Calculated properties

* monoclinic ZrSbS$_{4}$ [C2/m, #12]: r²SCAN+rVV10 field gradient Vzz (Zr) 1.74 ×10²¹ V/m², field gradient's asymmetry (Zr) 0.46, quadrupole coupling size (Zr) 7.40 MHz, highest NQR line (Zr) 2.14 MHz, field gradient Vzz (Sb) 3.17 ×10²¹ V/m², field gradient's asymmetry (Sb) 0.39
* LaAg4Sn [F-43m]: r2SCAN volume 22 Å³/atom